Simulation summary

Formula  System  Theory  Remark  Binding energy (positive if bound) relative to 2 separate atoms of interstitial H 6.0 Å into the amorphous InGaZnO₄, Fermi level at the VBM of amorphous InGaZnO₄ [eV]
O vacancy with 2 added H atoms near the amorphous SiO₂/amorphous InGaZnO₄ interface  2.2 Å deep in a-InGaZnO₄, measured from interface 1  HSE06  one site in one model; a lower structure may be missing; the passivant doesn't stay bonded at the defect; includes a wider rearrangement of the stack; an unsure charge correction; not checked against measurements  0.37